Simulation summary

We ran r2SCAN on 9R-silicon and found that its K_0 is 97 GPa. In the lab, Si (Fd-3m) shows a bulk modulus of 97.6 GPa.

We ran r2SCAN on Zn20Si20AsN39 in P1 and found that its K_0 is 206 GPa.

We ran r2SCAN on Ta4Mg3O12F2 in P3 and found that its K_0 is 141 GPa.

When FrGeCl3 in Pm-3m is calculated with r²SCAN+rVV10, the K_0 is 33 GPa.

We ran r2SCAN on Al3BC in Pnma and found that its K_0 is 152 GPa.

When MgCrO4 (magnesium chromate) in Pnma is calculated with r2SCAN, the K_0 is 34 GPa.

When Al2PtLi2 in P-3m1 is calculated with r2SCAN, the K_0 is 48 GPa.

We ran r2SCAN on SnNi5 in C2/m and found that its K_0 is 188 GPa.

We ran r²SCAN+rVV10 on Bi12TaO20 in I23 and found that its K_0 is 60 GPa.

When LaTaOF6 in P21 is calculated with r2SCAN, the K_0 is 42 GPa.

When TiTaFe4Al2 in P4/mmm is calculated with r2SCAN, the K_0 is 218 GPa.

We ran r²SCAN+rVV10 on chalcopyrite LiGaTe2 in I-42d and found that its K_0 is 31 GPa.

We ran r2SCAN on PtCu6O8 in P-1 and found that its K_0 is 127 GPa.

We ran r²SCAN+rVV10 on Zr2InLiS6 in I4_1/amd and found that its K_0 is 53 GPa.

When HoNi4As2 in P42/mnm is calculated with r2SCAN, the K_0 is 164 GPa.

When YZrGe2 in Pbcm is calculated with r²SCAN+rVV10, the K_0 is 106 GPa.

When Ag4Mg3TeO8 in R-3m is calculated with r2SCAN, the K_0 is 117 GPa.

When RuCa4O6 in R-3c is calculated with r2SCAN, the K_0 is 119 GPa.

When SnHgAgRh in F-43m is calculated with r²SCAN+rVV10, the K_0 is 126 GPa.

We ran r²SCAN+rVV10 on SrMgIr in P4/nmm and found that its K_0 is 59 GPa.

When Rb2TeSe3 in P2_1/c is calculated with r²SCAN+rVV10, the K_0 is 14 GPa.

We ran r²SCAN+U on WAlO4 in P-42_1m and found that its K_0 is 260 GPa.

When LiSi2P3 in Cmc2_1 is calculated with r2SCAN, the K_0 is 69 GPa.

We ran PBEsol on Cu3Ac2Sr4Ba6O6N6 in Immm and found that its K_0 is 76 GPa.